Simulation summary

With HSE, we obtain for Tl$_3$CuP$_2$Te$_2$ (space group P$\bar{4}$m2, No. 115) (remark: doubtful: the k-points may have missed a band edge, or a crossing of bands) a calculated E$_{gap}$ of 0.2 eV. Calculations on Ni$_2$TiMg (space group Fm$\bar{3}$m, No. 225) with EAM (force field) yield a longitudinal sound velocity v$_l$ (polycrystalline) of 5.887 km/s, a polycrystalline transverse sound velocity of 2.550 km/s and a θ$_D$^el of 343.1 K. Calculations on SrBaSeSO$_8$ (space group P3m1, No. 156) (biaxial ε$_∥$ = -0.5%, (10$\bar{1}$0) plane) with r²SCAN yield a mean atomic volume of 18 Å3/atom. Calculations on RhIrSr (space group Imma, No. 74) with MACE-MPA-0 (machine-learned potential) yield a mean atomic volume of 19 Å3/atom. With r2SCANh, we obtain for titanite-type CaGe$_2$O$_5$ (space group C2/c, No. 15) a calculated direct gap E$_g$,dir of 4.417 eV. With HISS, we obtain for Sc6CoNi3Zn2 (space group I4mm) a calculated E$_{gap}$ of 0.0 eV. With HSE12s, we obtain for Ir$_3$Ti (space group Pm$\bar{3}$m, No. 221) (in the TiNi$_3$ lattice) a softest optical mode frequency at q = 0 (negative if unstable) of 212.9 1/cm. With BLYP, we obtain for B2 MnNi a density of electronic states g(E) within roughly 0.2 eV on either side of the Fermi level of 0.789 states/eV per atom, an average electron speed at the Fermi level of 3.268 10⁵ m/s, a degree of spin polarisation around E$_F$ of -64.31 % and a maximum site-projected spin moment of 3.529 Bohr magnetons. With HSE, we obtain for MgCd5Te6 (space group Pm) a mean Mg–neighbor distance (4 nearest neighbors) of 2.805 angstrom and a mean Cd–neighbor distance (4 nearest neighbors) of 2.841 angstrom. Calculations on NiRuHfSc (space group F$\bar{4}$3m, No. 216) with r2SCAN+rVV10 yield a formation energy per atom of -0.6 eV atom⁻¹. With r²SCAN, we obtain for GaPdBa (space group P$\bar{6}$m2, No. 187) a bulk resistivity at room temperature of 45 μΩ-cm. With r2SCAN+SOC, we obtain for SrMgCu2Cd2 (space group P-3m1) a mean atomic volume of 22 Å3/atom.